{"formula": "amorphous HfO2 with 6.7 OH/nm²", "case": "reaction [C5H7O2]* + HfI4 → I* + [C5H7O2]HfI3* at a full inhibitor layer of acetylacetone (enol) (bound by Hacac + OH* → C5H7O2* + H2O; 3.3 per nm²), less one molecule per cell,, simulation cell cross-section 1.19 nm²", "xc": "r²SCAN+rVV10", "remark": "not checked against measurements; from a constrained structure, not a true saddle; one patch of a glass that a learned potential made; the constraint may raise the top", "E_TS relative to the separated reactants [eV]": 0.71, "surface reaction barrier starting from the adsorbed state [eV]": 2.09}
{"formula": "Ru(0001) (clean surface)", "case": "reaction Ta(NtBu)(NMe2)3 → C10H26N4Ta* + H* (by C-H scission; Ta(NtBu)(NMe2)3 = (tert-butylimido)tris(dimethylamido)tantalum) at a full inhibitor layer of aniline (bound by aniline → C6H6N* + ½ H2; 1.9 per nm²), simulation cell cross-section 1.57 nm²", "xc": "optB88-vdW//r²SCAN+rVV10", "remark": "not checked against measurements", "E_TS relative to the separated reactants [eV]": -0.38, "surface reaction barrier starting from the adsorbed state [eV]": 0.89, "change in transition-state energy due to the inhibitor (inhibited − uninhibited, most favorable site on each) [eV]": 2.28, "adsorbed-product state energy with respect to the isolated reactants [eV]": -0.87}
{"formula": "vitreous In2O3", "case": "reaction In-O + H2O → In-OH + H-O of one molecule with one In-O bond, at one 2.07 Å bond selected for low transition-state and product energies, attacked In coordinated by 5 O, leaving O by 3 In, In–O–In angles of 90° and 143° to the breaking bond", "xc": "r²SCAN+rVV10", "remark": "barely checked against measurements; a learned potential made the glass; other bonds change too; probably about 0.2 eV too low, to judge by coupled cluster on molecules; the search is unsure in glasses with a metal; the attacked bond doesn't fully break; a higher saddle may lie on the way", "ΔE‡ (relative to the separated gas molecule and glass) [eV]": 0.23}
{"formula": "α-cristobalite SiO2(101) surface with a single-silanol density of 4.9 nm⁻²", "case": "reaction O-H* + Mn(EtCp)2 → O-Mn(EtCp)* + EtCpH (first ligand exchange), periodic surface cell, 1.63 nm²", "xc": "ωB97M-V//r²SCAN+rVV10", "remark": "r2SCAN+rVV10 missed its lab check on barriers; a higher saddle may lie on the way; a spin crossing wasn't calculated; the gas's spin state is unsure", "E_TS relative to separated reactants [eV]": -0.50}
{"formula": "bare Mo(110)", "case": "reaction MoCl5 → MoCl4* + Cl* at a full inhibitor layer of butanal (bound by butanal → C4H7O* + ½ H2; 5.9 per nm²), less one molecule per cell,, 1.54 nm² cell", "xc": "optB88-vdW//r²SCAN+rVV10", "remark": "not checked against measurements; the inhibitors move aside, over an unknown barrier; the top may be a constrained point on the way into the layer", "E_TS relative to the separated reactants [eV]": -0.25}
{"formula": "amorphous TiO2 with 4.1 OH/nm²", "case": "reaction [C5H7O2]* + Ru(tmm)(CO)3 → [C5H7O2]Ru(tmm)(CO)2* + CO (Ru(tmm)(CO)3 = tricarbonyl(trimethylenemethane)ruthenium) at a full inhibitor layer of acetylacetone (enol) (bound by Hacac + OH* → C5H7O2* + H2O; 2.0 per nm²), simulation cell cross-section 1.46 nm²", "xc": "HSE06-D3(BJ)//r²SCAN+rVV10", "remark": "not checked against measurements; one patch of a glass that a learned potential made", "E_TS relative to the separated reactants [eV]": 0.92, "surface reaction barrier starting from the adsorbed state [eV]": 1.86, "adsorbed-product state energy with respect to the isolated reactants [eV]": 0.80, "reaction energy including product desorption, relative to the separated reactants [eV]": 0.99}
{"formula": "a-Si3N4 with 4.3 NH2/nm² and 4.3 NH/nm²", "case": "reaction [C5HF6O2]* + Mo(CO)6 → [C5HF6O2]Mo(CO)5* + CO at a full inhibitor layer of hexafluoroacetylacetone (enol) (bound by Hhfac + NH2* → C5HO2F6* + NH3; 1.7 per nm²), less one molecule per cell,, simulation cell cross-section 1.16 nm²", "xc": "optB88-vdW//r²SCAN+rVV10", "remark": "not checked against measurements; its edge-sharing tetrahedra may be unusually reactive; one patch of a glass that a learned potential made; the slab has a lower form", "E_TS relative to the separated reactants [eV]": 0.60, "surface reaction barrier starting from the adsorbed state [eV]": 1.49, "adsorbed-product state energy with respect to the isolated reactants [eV]": 0.11, "reaction energy including product desorption, relative to the separated reactants [eV]": 0.39}
{"formula": "hydroxylated ZrO2(-111) in the monoclinic phase, with 4.5 bridging OH/nm²", "case": "reaction O-H* + MoO2Cl2 → O-MoO2Cl* + HCl at a full inhibitor layer of bis(dimethylamino)dimethylsilane (bound by SiMe2(NMe2)2 + H* → SiC4H12N* + C2H7N; 2.3 per nm²), less one molecule per cell,, simulation cell cross-section 1.33 nm²", "xc": "HSE06-D3(BJ)//r²SCAN+rVV10", "remark": "not checked against measurements; from a constrained structure, not a true saddle; the true top may be higher", "E_TS relative to the separated reactants [eV]": -2.48, "surface reaction barrier starting from the adsorbed state [eV]": 0.52, "change in transition-state energy due to the inhibitor (inhibited − uninhibited, most favorable site on each) [eV]": -0.15}
{"formula": "W(110) (clean surface)", "case": "reaction [C3H7O]* + Hf(NMe2)4 → NMe2* + [C3H7O]Hf(NMe2)3 (Hf(NMe2)4 = tetrakis(dimethylamido)hafnium) at a full inhibitor layer of isopropanol (bound by iPrOH → C3H7O* + ½ H2; 4.0 per nm²), simulation cell cross-section 1.48 nm²", "xc": "rev-vdW-DF2//r²SCAN+rVV10", "remark": "not checked against measurements; a structure isn't fully relaxed; includes a rearrangement of the surface; the top may be a constrained point on the way into the layer", "E_TS relative to the separated reactants [eV]": 1.95}
{"formula": "Si28B24N54C8H10 model of amorphous SiBCN with 8 at.% hydrogen", "case": "reaction Si-C + NH3 → Si-NH2 + H-C of one molecule with one Si-C bond, at one 1.77 Å bond picked for a low transition state and for a low product, with the attacked Si bonded to 2 N and 1 C, and the leaving C to 1 B and 2 Si at angles of 110° and 117° to the bond", "xc": "rev-vdW-DF2 on r²SCAN+rVV10 geometries", "remark": "barely checked against measurements; the glass is a bond-switching model; this glass's gap and easiest reactions may be those of defects; probably about 0.2 eV too low, to judge by coupled cluster on molecules; the attacked bond doesn't fully break", "ΔE‡ (relative to the separated gas molecule and glass) [eV]": -0.31, "energy barrier relative to the most stable pre-reaction complex at the bond [eV]": 1.39}
{"formula": "BPSG with an atomic ratio B:P:Si = 3:2:14 (modeled as Si28B6P4O75)", "case": "reaction P-O + NH3 → P-NH2 + H-O of one molecule with one P-O bond, lowest-lying among such bonds considered", "xc": "r²SCAN+rVV10", "remark": "barely checked against measurements; the glass is a bond-switching model; probably about 0.2 eV too low, to judge by coupled cluster on molecules", "ΔE‡ (relative to the separated gas molecule and glass) [eV]": 0.96}
{"formula": "hydrogenated a-Si containing 10 atomic percent hydrogen (represented by H12Si108)", "case": "reaction Si-H + H2 → Si-H + H2 of one molecule with one Si-H bond, lowest-lying among such bonds considered", "xc": "PBE0-D3(BJ) on r²SCAN+rVV10 geometries", "remark": "barely checked against measurements; a learned potential made the glass; some cells of the glass have a lower form; probably about 0.2 eV too low, to judge by coupled cluster on molecules; a higher saddle may lie on the way", "ΔE‡ (relative to the separated gas molecule and glass) [eV]": 1.86}